DFT results

At the DFT (r2SCAN) level, orthorhombic intermetallic La3Cu3Au2 in Cmcm, #63 shows a L* of 78, an a* (CIELAB colour) of 8, a CIELAB yellow-blue coordinate b* of 10 and a chroma in the CIE L*a*b* colour space of 13.